{"compound": "CsCl", "system": "neutral Cl vacancy, CsCl-type, charge 0, unpaired electrons: 1", "method": "DFT-r2SCAN", "remark": "this method missed its lab check", "ΔE_f referenced to half a gas-phase Cl2 molecule [eV]": 4.87}
{"compound": "Sr3In2P4", "space_group": "Pnnm", "system": "Mg on In's site", "method": "r2SCAN+rVV10 with HSE06 band edges", "remark": "further charges may be stable", "acceptor level (0/1-) above E_v [eV]": 0.10, "acceptor level (0/1-) below E_c [eV]": 1.23}